Ba1 F6 Si1 (space group R-3m), point defect Cr(Si); r²SCAN with HSE06 band edges (remark: Its formation energy is below zero at every Fermi level, so either the crystal takes up this defect in bulk, or a competing phase that would limit it isn't listed); number of unpaired spins in charge state +1 1; number of unpaired spins in charge state 0 2; number of unpaired spins in charge state -1 3; number of unpaired spins in charge state -2 4
Cu2 O4 W1 (space group P-1), point defect Fe(Cu), on the 2i (0.22, 0.7, 0.4) site; r²SCAN with HSE06 band edges; number of unpaired spins in charge state +1 4; number of unpaired spins in charge state 0 3; number of unpaired spins in charge state -1 2
majindeite (Mg2Mo3O8), point defect Re(Mo); r²SCAN with HSE06 band edges (remark: further charges may be stable); number of unpaired spins in charge state +1 0.00; number of unpaired spins in charge state 0 1
chalcopyrite CdSnP2 (space group I-42d), Fe on Sn's site; r²SCAN+rVV10 with HSE06 band edges; number of unpaired spins in charge state +1 1; number of unpaired spins in charge state 0 4; number of unpaired spins in charge state -1 5
Al4 O15 Sc2 Sr6 (space group C2), point defect Mg(Sc); r²SCAN with HSE06 band edges; number of unpaired spins in charge state +1 0.00; number of unpaired spins in charge state 0 1; number of unpaired spins in charge state -1 0.00
C2 Ca1 O6 Sr1 (space group Pmc21), point defect Li(Ca); r²SCAN with HSE06 band edges (remark: further charges may be stable); number of unpaired spins in charge state 0 1; number of unpaired spins in charge state -1 0.00
Mg2TeSe (space group I-42d), N on Se's site; r²SCAN+rVV10 with HSE06 band edges (remark: further charges may be stable); number of unpaired spins in charge state 0 1; number of unpaired spins in charge state -1 0.00
AlSnSbO6 (space group P-31c), O vacancy; r²SCAN with HSE06 band edges (remark: further charges may be stable); number of unpaired spins in charge state +2 0.00; number of unpaired spins in charge state +1 1; number of unpaired spins in charge state 0 0.00
cubic CsK2Sb, point defect O(Sb); r²SCAN+rVV10 with HSE06 band edges; number of unpaired spins in charge state +1 0.00; number of unpaired spins in charge state 0 1
alpha-GeTe (space group R3m), C on Ge's site; r²SCAN+rVV10 with HSE06 band edges; number of unpaired spins in charge state 0 0.00; number of unpaired spins in charge state -1 1
hexagonal InGaO3 (space group P63/mmc), point defect v(In); r²SCAN with HSE06 band edges; number of unpaired spins in charge state -2 1; number of unpaired spins in charge state -3 0.00
orthorhombic AgGaS2, point defect v(S), on the 4a site, fractional coordinates 0.1, 0.14, 0.61; r²SCAN with HSE06 band edges; number of unpaired spins in charge state +2 0.00; number of unpaired spins in charge state 0 0.00; number of unpaired spins in charge state -1 1; number of unpaired spins in charge state -2 0.00
B4 O11 Sc2 Sr2 (space group P-1), point defect Sr(Sc); r²SCAN with HSE06 band edges (remark: further charges may be stable); number of unpaired spins in charge state 0 1; number of unpaired spins in charge state -1 0.00
F6 Ge1 K2 (space group P-3m1), point defect Sb(Ge); r²SCAN with HSE06 band edges; number of unpaired spins in charge state +1 0.00; number of unpaired spins in charge state 0 1; number of unpaired spins in charge state -1 0.00
brannerite-type ZnV2O6 (space group C2/m), point defect Va(V); r²SCAN with HSE06 band edges (remark: further charges may be stable); number of unpaired spins in charge state +1 0.00; number of unpaired spins in charge state 0 1; number of unpaired spins in charge state -1 2; number of unpaired spins in charge state -5 0.00
Hf3N4 (space group C2/m), interstitial N; r²SCAN with HSE06 band edges (remark: further charges may be stable); number of unpaired spins in charge state +3 0.00; number of unpaired spins in charge state +2 1; number of unpaired spins in charge state 0 1; number of unpaired spins in charge state -1 0.00